r2SCAN+rVV10 gives the removal of one surface atom as Ir(g) on initially clean Ir(100) after adsorption of 3.4 O atoms per nm² (surface area of 1.18 nm² per cell) (remark: not checked against measurements; an upper bound) a lowest removal energy found among the sites, with any ligands supplied by the surface of 8.81 eV.
HSE06//r2SCAN+rVV10 predicts that the removal of one surface atom as SiCl2(g) on Si(111), each top Si atom capped by one H, after adsorption of 1.7 HCl nm⁻² (surface area of 1.15 nm² per cell) (remark: not checked against measurements; a rebuilt layer, which a real surface needn't reach; an upper bound) has a lowest removal energy found among the sites, with any ligands supplied by the surface of 1.56 eV.
r2SCAN+rVV10 gives the removal of one surface atom as ZrCl4(g) on bare ZrN(100) following chlorine adsorption, 9.5 × 10¹⁴ cm⁻² Cl added (surface area of 0.84 nm² per cell) (remark: not checked against measurements; an upper bound) a lowest removal energy found among the sites, with any ligands supplied by the surface of 4.00 eV.
r2SCAN+rVV10 predicts that the removal of one surface atom as Ag(g) on initially clean Ag(100) after adsorption of 12.0 F atoms per nm² (surface area of 1.33 nm² per cell) (remark: not checked against measurements; a rebuilt layer, which a real surface needn't reach; an upper bound) has a lowest removal energy found among the sites, with any ligands supplied by the surface of 3.83 eV.